Calculated properties

the reaction 3 MoO2Cl2(g) → Mo(s) + 2 MoOCl3(g) + 2 O2(g) was studied in ωB97M-V with measured sublimation enthalpies (remark: this method missed its lab check), where its 298 K reaction enthalpy equals 8.11 eV.

the reaction 1/2 [RuF5]2(g) + 5/2 HCOOH(g) → Ru(s) + 5/2 CO2(g) + 5 HF(g) was studied in ωB97M(2) with measured sublimation enthalpies (remark: the same calculation in ωB97M-V missed its lab check), where its 298 K reaction enthalpy equals -4.88 eV.

the reaction Rh(cod)Cp(g) + 13 O2(g) → Rh(s) + 13 CO2(g) + 17/2 H2(g) (cod: 1,5-cyclooctadiene) was studied in ωB97M(2) with measured sublimation enthalpies (remark: the same calculation in ωB97M-V missed its lab check), where its 298 K reaction enthalpy equals -53.91 eV.

the reaction Ir(acac)(CO)2(g) → Ir(s) + 3/2 C2H2(g) + 4 CO(g) + 2 H2(g) (acac: acetylacetonate) was studied in ωB97M-V with measured sublimation enthalpies (remark: this method missed its lab check), where its 298 K reaction enthalpy equals 5.99 eV.

Within CCSD(T) with measured sublimation enthalpies and rev-vdW-DF2's formation energy of the solid, the reaction [RuCl2(CO)3]2(g) + 26/3 SiH2I2(g) → Ru2Si3(s) + 13/3 SiI4(g) + 4/3 SiHCl3(g) + 6 CO(g) + 8 H2(g) is found to have a 298 K reaction enthalpy of -2.75 eV.

the reaction TaCp(CO)4(g) + 5/3 [AlH(CH3)2]3(g) → Al3Ta(s) + 2 Al(CH3)3(g) + CpH(g) + 4 CO(g) + 4 CH4(g) was studied in ωB97M-V with measured sublimation enthalpies and rev-vdW-DF2's formation energy of the solid (remark: this method missed its lab check), where its 298 K reaction enthalpy equals 0.64 eV.

Within CCSD(T) with measured sublimation enthalpies and rev-vdW-DF2's formation energy of the solid, the reaction TiCpCl3(g) + 2 SiH3CH3(g) → TiSi2(s) + 7/5 CpH(g) + 14/5 H2(g) + 3 HCl(g) is found to have a 298 K reaction enthalpy of 4.08 eV.

the reaction MoBr<sub>4</sub>(g) + 4/3 Si<sub>3</sub>H<sub>8</sub>(g) → MoSi<sub>2</sub>(s) + 2 SiBr<sub>2</sub>(g) + 16/3 H<sub>2</sub>(g) was studied in ωB97M(2) with measured sublimation enthalpies and rev-vdW-DF2's formation energy of the solid (remark: the same calculation in ωB97M-V missed its lab check), where its 298 K reaction enthalpy equals -2.19 eV.

Within ωB97M-V with measured sublimation enthalpies and rev-vdW-DF2's formation energy of the solid, the reaction 3 Al(CH3CH(CH2)CH3)3(g) + RhF6(g) → RhAl(s) + 2 AlF3(g) + 9 CH3C(CH2)CH3(g) + 9/2 H2(g) (remark: this method missed its lab check) is found to have a 298 K reaction enthalpy of -14.11 eV.

Within ωB97M(2) with measured sublimation enthalpies and rev-vdW-DF2's formation energy of the solid, the reaction Ti(N(CH3)2)3Cp(g) + 3 Al(CH3)3(g) → Al3Ti(s) + 3 CH3NCH2(g) + 7 C2H4(g) + 7/2 H2(g) (remark: the same calculation in ωB97M-V missed its lab check) is found to have a 298 K reaction enthalpy of 8.47 eV.

Within ωB97M-V with measured sublimation enthalpies and rev-vdW-DF2's formation energy of the solid, the reaction NbBr5(g) + 7 SiH4(g) → NbSi2(s) + 5 SiH3Br(g) + 13/2 H2(g) (remark: this method missed its lab check) is found to have a 298 K reaction enthalpy of -3.49 eV.

Within CCSD(T) with measured sublimation enthalpies and rev-vdW-DF2's formation energy of the solid, the reaction Ru(acac)2(CO)2(g) + SiCl4(g) + 9 H2(g) → RuSi(s) + 5 C2H4(g) + 2 CO(g) + 4 HCl(g) + 4 H2O(g) (acac: acetylacetonate) is found to have a 298 K reaction enthalpy of 3.19 eV.

the reaction Ni(acac)2(g) + 2 SiH3N(CH3)2(g) → NiSi2(s) + 2 CH3NCH2(g) + 3 C2H2(g) + 4 CO(g) + 8 H2(g) (acac: acetylacetonate) was studied in CCSD(T) with measured sublimation enthalpies and rev-vdW-DF2's formation energy of the solid, where its 298 K reaction enthalpy equals 11.35 eV.

Within ωB97M-V with measured sublimation enthalpies and rev-vdW-DF2's formation energy of the solid, the reaction CoCp(CO)2(g) + 6 SiH2Cl2(g) → CoSi2(s) + 4 SiHCl3(g) + 5/2 C2H2(g) + 2 CO(g) + 4 H2(g) (remark: this method missed its lab check) is found to have a 298 K reaction enthalpy of 2.76 eV.

the reaction TaCp(CO)4(g) + 2 SiH4(g) → TaSi2(s) + 5/3 CH3CHCH2(g) + 4 CO(g) + 3/2 H2(g) was studied in ωB97M(2) with measured sublimation enthalpies and rev-vdW-DF2's formation energy of the solid (remark: the same calculation in ωB97M-V missed its lab check), where its 298 K reaction enthalpy equals 0.10 eV.